Computed values

Q: What does r²SCAN give for Br trapped at a vacancy in Ir [Fm-3m] (vacancies in equilibrium, under 1 bar of Br2, if no compound forms) (remark: not checked against measurements)?
A: The log10 of the equilibrium concentration of dissolved Br in atoms per host atom at 100 °C is -69.2, the log10 of the equilibrium concentration of dissolved Br in atoms per host atom at 400 °C is -39.8 and the log10 of the equilibrium concentration of dissolved Br in atoms per host atom at 800 °C is -26.1.

Task: estimate the r²SCAN+rVV10 on rescaled r²SCAN geometries result for a Br interstitial (Brᵢ) in Ru [P6₃/mmc, #194] (in equilibrium with Br₂ at 1 bar, compound phases excluded) (remark: not checked against measurements; the small cell strains the interstitial, raising its energy).
Answer: log10 of the equilibrium concentration of dissolved Br in atoms per host atom at 100 °C -133.8, log10 of the equilibrium concentration of dissolved Br in atoms per host atom at 400 °C -76.5 and log10 of the equilibrium concentration of dissolved Br in atoms per host atom at 800 °C -49.9

Task: estimate the PBEsol on rescaled r²SCAN geometries result for a Br interstitial (Brᵢ) in Rh [Fm3̄m, #225] (in equilibrium with Br₂ at 1 bar, compound phases excluded) (remark: not checked against measurements; the small cell strains the interstitial, raising its energy).
Answer: log10 of the equilibrium concentration of dissolved Br in atoms per host atom at 100 °C -102.2, log10 of the equilibrium concentration of dissolved Br in atoms per host atom at 400 °C -59.0 and log10 of the equilibrium concentration of dissolved Br in atoms per host atom at 800 °C -38.9